* tetragonal Zn₃Pd₂Sc in No. 99: DFT (PBEsol) formation enthalpy -0.51 eV atom⁻¹
* rhombohedral PtLa₂Te in No. 166: DFT (PBEsol) formation enthalpy -1.30 eV atom⁻¹
* cubic Cu₃Ta in No. 221: SevenNet-0 (machine-learned potential) formation enthalpy 0.16 eV atom⁻¹
* orthorhombic Al₂Ru₃Ti in No. 65: DFT (r2SCAN) formation enthalpy -0.80 eV atom⁻¹